Computed values

[binary-encounter-Bethe (BEB) theory on G0W0 levels//ωB97X-D3(BJ)] gaseous GaMe2(OSiH3), name: dimethyl(siloxo)gallium (remark: not checked against measurements): electron collisional ionisation rate coefficient in a Maxwellian plasma with kT_e = 2 eV = 2.8e-16 m³/s, electron collisional ionisation rate coefficient in a Maxwellian plasma with kT_e = 3 eV = 2.6e-15 m³/s, electron collisional ionisation rate coefficient in a Maxwellian plasma with kT_e = 5 eV = 1.9e-14 m³/s, electron collisional ionisation rate coefficient in a Maxwellian plasma with kT_e = 10 eV = 1e-13 m³/s